BaPtBiO$_{6}$ (space group P312, #149); vdW-DF3-opt1; electronic density of states near the Fermi level (within about 0.4 eV): 0.618 states/eV per atom
MoVSn$_{2}$S$_{8}$ (space group P3m1, #156), Br on the S site (Br$_\text{S}$) (site 2 of 8), 1/32 substitution; mBEEF (remark: doubtful: the average over energy may be far from the value at the Fermi level itself, and can even change the other way); spin polarization near the Fermi level: 34.66 %
HfCoAl2 (space group P4/mmm), Ti substituting for Hf, 1 in 8; r2SCAN+rVV10; electronic density of states near the Fermi level (within about 0.4 eV): 0.492 states/eV per atom; spin polarization near the Fermi level: -12.47 %; maximum local spin moment: 0.846 μ_B
MgCu$_{2}$Zn$_{10}$ (space group P$\bar{1}$, #2), Co on the Cu site (Co$_\text{Cu}$) (site 2 of 2), 1/4 substitution; DFT-HSE06; substitutional energy: 0.7 eV
åkermanite-type Sr$_{2}$CuSi$_{2}$O$_{7}$; N12; maximum local spin moment: 0.585 μ_B
SrTiF$_{6}$ (space group R$\bar{3}$m, #166); r2SCAN+SOC (remark: doubtful); hole effective mass (harmonic mean over directions): 2.919 mₑ
Heusler HoCu2In; HSE03; theoretical band gap E$_{g}$: 0.0 eV
Rb$_{2}$AgVSe$_{4}$(100) slab (space group Fddd, #70), 5.9 Å thin film; DFT-r2SCAN; γ$_{surf}$: 0.7 J m-2
CaF2-type NiSi$_{2}$, Pt on the Si site (Pt$_\text{Si}$), 1/32 substitution; PET-MAD-S 1.6 (machine-learned potential); substitutional energy: -1.6 eV
Pd2NiTe4 (space group C2/m), (001) surface, 11.6 Å film; DFT-r2SCAN; WF: 4.8 eV
TiNbMnRu (space group F$\bar{4}$3m, #216); DFT-PBEsol; elastic modulus C$_{44}$: 77.77 GPa; ν (Hill average): 0.310; longitudinal acoustic velocity (polycrystalline average): 6.518 km/s; polycrystalline shear wave velocity: 3.418 km/s; Debye temperature derived from elastic moduli: 471.2 K
LaHfGe$_{3}$ (space group P6$_{3}$/mmc, #194); r2SCAN+SOC; electronic density of states near the Fermi level (within about 0.4 eV): 0.232 states/eV per atom